First-principles data

Cu₃CaSi₃GeO₁₂ (#148)
functional: r²SCAN+rVV10
volume: 8.6 Å³/atom

MgGeF4 (P1), sheet, 2 layers
functional: rVV10
calculated smallest direct gap: 4.600 eV

AgIrCa₂C (#123), neutral iridium vacancy, 30-site supercell
functional: PBEsol
density of states within about 0.4 eV of the Fermi level: 0.394 states/eV per atom

Sr2Zn2Sb2O (P63/mmc), In substituting for Zn, 1 in 12
functional: PET-OMat-S (machine-learned potential)
substitution energy: 0.74 eV